DFT results

formula, system, functional, remark, "E_th (thermochemical, 0 K) [eV]"
gas-phase dissociative electron attachment e⁻ + Mo(vinyl)F5 → Mo(vinyl)F4 + F⁻, -, ωB97M-V//ωB97X-D3(BJ), not checked against measurements, -0.35
CrO(OH) + O⁻ channel of DEA to gaseous CrO2(OH), -, ωB97M-V//ωB97X-D3(BJ), "not checked against measurements; unsure, as CCSD(T) disagrees", 2.90
gas-phase dissociative ionization e⁻ + Ru(CO)4(NMe3) → Ru(CO)4⁺ + NMe3 + 2 e⁻, -, B2GP-PLYP-D3(BJ)//ωB97X-D3(BJ), not checked against measurements, 8.97
gas-phase dissociative electron attachment e⁻ + Ta(NEt)F3 → TaF3⁻ + NEt, -, r²SCAN-D4//ωB97X-D3(BJ), not checked against measurements, 5.09
reaction Si(SiH3)Cl3(g) + e⁻ → SiCl3(g) + SiH3⁺(g) + 2e⁻, -, ωB97M-V//ωB97X-D3(BJ), not checked against measurements, 11.33
the gas-phase dissociative electron attachment e⁻ + AlEtCl2 → AlEtCl + Cl⁻, -, PBE0-D3(BJ)//ωB97X-D3(BJ), not checked against measurements, 1.44
gas-phase dissociative electron attachment e⁻ + ZnMe(iBu) → Zn(iBu) + CH3⁻, -, r²SCAN-D4//ωB97X-D3(BJ), not checked against measurements, 3.01
gas-phase ion-pair formation e⁻ + Ir(EtCp)(C2H4) → Ir(EtCp)⁻ + C2H4⁺ + e⁻, -, r²SCAN-D4//ωB97X-D3(BJ), not checked against measurements, 12.05
dissociative ionization of gaseous OsI3 into OsI2 + I⁺ + 2 e⁻ by electron impact, -, r²SCAN-D4//ωB97X-D3(BJ), "not checked against measurements; includes a large, rough spin-orbit shift", 12.86
gas-phase dissociative attachment (e + ZnCl(NH2) → NH2 + ZnCl⁻), -, PBE0-D3(BJ)//ωB97X-D3(BJ), not checked against measurements, 1.30
the gas-phase dissociative ionization e⁻ + Ru(CO)4(N2) → Ru(CO)4⁺ + N2 + 2 e⁻, -, PBE0-D3(BJ)//ωB97X-D3(BJ), not checked against measurements, 7.84
gas-phase dissociative electron attachment e⁻ + AcOtBu → CH3C(O)OC(CH3)2⁻ + CH3, parent molecule: tert-butyl acetate, r²SCAN-D4//ωB97X-D3(BJ), not checked against measurements, 2.96